Task: estimate the transition-state theory on ωB97M-V//r2SCAN+rVV10 result for MoO2Cl2 adsorbed on a-HfO₂ with 6.7 F/nm² (simulation cell cross-section 1.19 nm²) (remark: not checked against measurements; includes a rearrangement of the surface; one patch of a glass that a learned potential made; the slab has a lower form).
Answer: Arrhenius activation energy of molecular desorption at 250 °C 1.26 eV, log10 of the molecular desorption rate constant in s⁻¹ at 150 °C 3.0, log10 of the molecular desorption rate constant in s⁻¹ at 250 °C 5.9, log10 of the molecular desorption rate constant in s⁻¹ at 350 °C 7.8 and log10 of the molecular desorption rate constant in s⁻¹ at 450 °C 9.1

Q: What does transition-state theory on ωB97M-V//r2SCAN+rVV10 give for bis(ethylbenzene)molybdenum adsorbed on Cl-covered α-cristobalite SiO₂(101) (Cl coverage 4.9 nm⁻²) (simulation cell cross-section 1.63 nm²) (remark: not checked against measurements)?
A: The Arrhenius activation energy of molecular desorption at 250 °C is 0.65 eV, the log10 of the molecular desorption rate constant in s⁻¹ at 150 °C is 10.3, the log10 of the molecular desorption rate constant in s⁻¹ at 250 °C is 11.8 and the log10 of the molecular desorption rate constant in s⁻¹ at 350 °C is 12.8.

Q: What does transition-state theory on optB88-vdW//r2SCAN+rVV10 give for MoF6 adsorbed on a full inhibitor layer of butanal (bound by butanal → C4H7O* + ½ H2; 5.9 per nm²) on clean Mo(110) surface (simulation cell cross-section 1.54 nm²) (remark: not checked against measurements; each molecule is taken to wait as the bound ion; the adsorbed precursor is ionized, so this holds only at about one per cell; with estimated vibrations)?
A: The Arrhenius activation energy of molecular desorption at 400 °C is 1.42 eV, the log10 of the molecular desorption rate constant in s⁻¹ at 250 °C is 1.6, the log10 of the molecular desorption rate constant in s⁻¹ at 400 °C is 4.7 and the log10 of the molecular desorption rate constant in s⁻¹ at 550 °C is 6.6.

Task: estimate the transition-state theory on rev-vdW-DF2//r2SCAN+rVV10 result for WF6 adsorbed on a full inhibitor layer of bis(dimethylamino)dimethylsilane (bound by SiMe2(NMe2)2 → SiC4H12N* + C2H6N*; 1.3 per nm²), less one molecule per cell, on clean W(110) surface (simulation cell cross-section 1.48 nm²) (remark: not checked against measurements; with estimated vibrations).
Answer: Arrhenius activation energy of molecular desorption at 400 °C 2.28 eV, log10 of the molecular desorption rate constant in s⁻¹ at 250 °C -4.3, log10 of the molecular desorption rate constant in s⁻¹ at 400 °C 0.7 and log10 of the molecular desorption rate constant in s⁻¹ at 550 °C 3.8

Q: What does transition-state theory on optB88-vdW//r2SCAN+rVV10 give for H2 adsorbed on Cu2O(100) with 5.6 bridging OH per nm² (a model of copper's native oxide), carrying the product of MoCp2H2 → MoH(C5H5)2* + H* (simulation cell cross-section 1.43 nm²) (remark: not checked against measurements)?
A: The Arrhenius activation energy of molecular desorption at 250 °C is 0.02 eV, the log10 of the molecular desorption rate constant in s⁻¹ at 150 °C is 12.1, the log10 of the molecular desorption rate constant in s⁻¹ at 250 °C is 12.2, the log10 of the molecular desorption rate constant in s⁻¹ at 350 °C is 12.2 and the log10 of the molecular desorption rate constant in s⁻¹ at 450 °C is 12.2.

Q: What does transition-state theory on r2SCAN+rVV10 give for tetrakis(dimethylamido)hafnium adsorbed on a full inhibitor layer of butylphosphonic acid (bound by BuPO3H2 → PC4H10O3* + ½ H2; 4.8 per nm²) on clean Pt(111) surface (simulation cell cross-section 1.67 nm²) (remark: not checked against measurements; with estimated vibrations)?
A: The Arrhenius activation energy of molecular desorption at 250 °C is 1.21 eV, the lg(A/s⁻¹) for desorption of the undissociated molecule, T = 250 °C is 23.0, the log10 of the molecular desorption rate constant in s⁻¹ at 150 °C is 8.5 and the log10 of the molecular desorption rate constant in s⁻¹ at 250 °C is 11.3.

Task: estimate the transition-state theory on ωB97M-V//r2SCAN+rVV10 result for tetrakis(tert-butoxo)hafnium adsorbed on fully OH-covered 4H-SiC(0001) with one OH on each top Si site (simulation cell cross-section 1.80 nm²) (remark: not checked against measurements; on the hexagonally stacked one of this polytype's two terraces).
Answer: Arrhenius activation energy of molecular desorption at 250 °C 0.86 eV, log10 of the molecular desorption rate constant in s⁻¹ at 150 °C 9.1, log10 of the molecular desorption rate constant in s⁻¹ at 250 °C 11.1 and log10 of the molecular desorption rate constant in s⁻¹ at 350 °C 12.4

Task: estimate the transition-state theory on ωB97M-V//r2SCAN+rVV10 result for MoO2Cl2 adsorbed on a full inhibitor layer of butylphosphonic acid (bound by BuPO3H2 + OH* → PC4H10O3* + H2O; 1.4 per nm²), less one molecule per cell, on W native oxide, modeled as a-WO₃ with 4.1 OH/nm² (simulation cell cross-section 1.46 nm²) (remark: not checked against measurements; one patch of a glass that a learned potential made; with estimated vibrations).
Answer: Arrhenius activation energy of molecular desorption at 400 °C 0.69 eV, log10 of the molecular desorption rate constant in s⁻¹ at 250 °C 11.2 and log10 of the molecular desorption rate constant in s⁻¹ at 400 °C 12.7

Q: What does transition-state theory on rev-vdW-DF2//r2SCAN+rVV10 give for bis(ethylbenzene)molybdenum adsorbed on O-covered TiN(111) (1 ML O in the sites the next N layer would occupy), 1/3 of the O carrying H (simulation cell cross-section 1.62 nm²) (remark: not checked against measurements)?
A: The Arrhenius activation energy of molecular desorption at 250 °C is 1.06 eV, the log10 of the molecular desorption rate constant in s⁻¹ at 150 °C is 5.8, the log10 of the molecular desorption rate constant in s⁻¹ at 250 °C is 8.3, the log10 of the molecular desorption rate constant in s⁻¹ at 350 °C is 9.9 and the log10 of the molecular desorption rate constant in s⁻¹ at 450 °C is 11.0.

Task: estimate the transition-state theory on HSE06-D3(BJ)//r2SCAN+rVV10 result for MoOCl4 adsorbed on Si(100)-(2×1) surface with one NH₂ and one H per dimer and all NH₂ groups aligned on one side of the row (simulation cell cross-section 1.18 nm²) (remark: not checked against measurements; an electron probably moves on adsorption).
Answer: Arrhenius activation energy of molecular desorption at 250 °C 1.60 eV, log10 of the molecular desorption rate constant in s⁻¹ at 150 °C -1.9, log10 of the molecular desorption rate constant in s⁻¹ at 250 °C 1.7, log10 of the molecular desorption rate constant in s⁻¹ at 350 °C 4.2 and log10 of the molecular desorption rate constant in s⁻¹ at 450 °C 6.0

Task: estimate the transition-state theory on r2SCAN+rVV10 result for H2 adsorbed on hydroxylated monoclinic ZrO2(-111), with 4.5 bridging OH per nm², carrying the product of Mo(PhEt)2 → Mo(PhEt)* + PhEt (simulation cell cross-section 1.33 nm²) (remark: not checked against measurements; the precursor's own reaction is doubtful).
Answer: Arrhenius activation energy of molecular desorption at 250 °C 0.12 eV, lg(A/s⁻¹) for desorption of the undissociated molecule, T = 250 °C 13.9, log10 of the molecular desorption rate constant in s⁻¹ at 150 °C 12.5, log10 of the molecular desorption rate constant in s⁻¹ at 250 °C 12.8, log10 of the molecular desorption rate constant in s⁻¹ at 350 °C 12.9 and log10 of the molecular desorption rate constant in s⁻¹ at 450 °C 13.0

Task: estimate the transition-state theory on rev-vdW-DF2//r2SCAN+rVV10 result for bis(ethylcyclopentadienyl)ruthenium adsorbed on amorphous Al2O3 with 7.2 F per nm² (1.11 nm² cell) (remark: not checked against measurements; one patch of a glass that a learned potential made; the slab has a lower form).
Answer: Arrhenius activation energy of molecular desorption at 250 °C 1.03 eV, log10 of the molecular desorption rate constant in s⁻¹ at 150 °C 5.4, log10 of the molecular desorption rate constant in s⁻¹ at 250 °C 7.7, log10 of the molecular desorption rate constant in s⁻¹ at 350 °C 9.3 and log10 of the molecular desorption rate constant in s⁻¹ at 450 °C 10.4